Calculated properties

## Re2Se3Te (P3m1)
optB88-vdW results
V/N: 22.7 Å³ per atom